Simulation summary

Crystal	Space group	Functional	Result
Sc$_{2}$Ru$_{3}$Al	P6$_{3}$/mmc	r2SCAN meta-GGA	mean atomic volume 16.4 Å^3/atom
CdSnBrCl$_{3}$	Cmcm	r2SCAN + SOC	spin-orbit-induced spin splitting in the valence band 0.00 meV; valence-band spin-splitting strength α$_{v}$ 0.00 eV Å; CB spin splitting 0.00 meV; spin-splitting strength α in the conduction band 0.00 eV Å
CsMnRhCl$_{6}$	P312	r2SCAN+U+rVV10	magnetic polarization J 0.22 T
La$_{3}$Ga$_{3}$Al$_{2}$	Cmcm	r2SCAN meta-GGA	mean atomic volume 25.6 Å^3/atom
WMnIr$_{2}$	P4/mmm	r2SCAN meta-GGA	elastic tensor component C$_{11}$ 421 GPa; elastic tensor component C$_{12}$ 190 GPa; elastic tensor component C$_{13}$ 206 GPa; elastic tensor component C$_{33}$ 507 GPa; elastic tensor component C$_{44}$ 205 GPa; elastic tensor component C$_{66}$ 250 GPa
Ta$_{6}$VMo	I4/mmm	r2SCAN meta-GGA	resistivity–mean free path product along the worst axis 9.89 ×10⁻¹⁶ Ω m²
Mg$_{6}$Ag$_{5}$In	Immm	r2SCAN meta-GGA	mean atomic volume 18.7 Å^3/atom
KSr2OsO5	Immm	r2SCAN meta-GGA	electron density-of-states effective mass 6.6 m0; N$_{c}$ at room temperature 4.3e+20 per cm³; energy difference from the first conduction band to the next with the same spin 0.03 eV; hole mass 13 m0; DOS effective mass m*$_{DOS}$ (holes) 8.1 m0; effective density of states at the valence band edge at room temperature 5.8e+20 per cm³
Sc$_{3}$RhCu$_{2}$	P-3m1	r2SCAN meta-GGA	heat of formation -0.53 eV/atom
Cs$_{4}$Zn$_{2}$PbGe	Amm2	r2SCAN shifted to the HSE06 gap	computed optical absorption onset relative to E$_{g}$ 0.40 eV; photon energy at which the direct absorption coefficient reaches 10 μm⁻¹ 1.48 eV; coefficient of direct absorption for 589 nm light 42 per μm; ideal solar conversion efficiency of a 0.5 micron thick PV cell without phonon-assisted absorption 18.8 %
Ba$_{2}$CrTiO$_{6}$	I4/mmm	r2SCAN+U	average Bader volume of Ba 19.8 Å^3; average Bader volume of Cr 7.0 Å^3; average Bader volume of Ti 7.0 Å^3; average Bader volume of O 11.8 Å^3
BaAgIn$_{4}$	Cmcm	r2SCAN meta-GGA	average Bader volume of Ba 27.6 Å^3; average Bader volume of Ag 23.5 Å^3; average Bader volume of In 28.1 Å^3
CaRh2Ga3	Cmcm	r2SCAN meta-GGA	electric field gradient (EFG) V$_{zz}$ at calcium nuclei -2.01 ×10²¹ V/m²; EFG asymmetry parameter η at the Ca site 0.56; Ca quadrupolar coupling constant C$_{Q}$ (absolute value) 1.99 MHz; highest-frequency Ca NQR line 0.412 MHz; electric field gradient (EFG) V$_{zz}$ at rhodium nuclei -6.67 ×10²¹ V/m²; EFG asymmetry parameter η at the Rh site 0.45
Cs3YSc2Se6	C2/m	r2SCAN+rVV10	effective electron mass at 3° to the ab-plane normal 0.68 m0; conduction-band effective mass normal to that direction 0.51 m0
Cu$_{3}$AsS$_{4}$	I-42m	r2SCAN meta-GGA	compression modulus 82 GPa
Cs2RbCu2F7	I4/mmm	r2SCAN+U	mean atomic volume 16.7 Å^3/atom